| compound | space group | functional | result |
|---|---|---|---|
| TiNiPdSn | F4̄3m, cubic | r²SCAN | C11 166 GPa; C12 166 GPa; C44 64.8 GPa |
| Sr₂YNbO₆ | Fm3̄m, cubic | r²SCAN shifted to the HSE06 gap | lowest photon energy with direct absorption coefficient α_dir ≥ 10 μm⁻¹ 5.07 eV; direct absorption coefficient at 589 nm 0.00 per μm; ideal solar cell efficiency for a 0.5 μm thick absorber with direct absorption only 0.0 % |